We ran r²SCAN ΔSCF on r²SCAN+rVV10 geometries on a surface Zr atom (bonded to 6 O; 1.3 Å below the adsorbate-free surface's top heavy atom) beside the adsorbed product of the step O-H* + (O)2Zr(NMe2)2* → (O)3Zr(NMe2)* + HNMe2 (earlier: Zr(NMe2)4 binds at O-H and loses NMe2 as HNMe2, then the grafted group loses NMe2 as HNMe2 to another O-H) on hydroxylated monoclinic ZrO2(-111), with 4.5 bridging OH per nm² (coverage 0.75 per nm²) (remark: its lab check passed, but had no case like this; the product may have lower forms; less sure for a transition metal in a compound) and found that its initial-state Zr 3d5/2 chemical shift referenced to the substrate signal is 0.24 eV.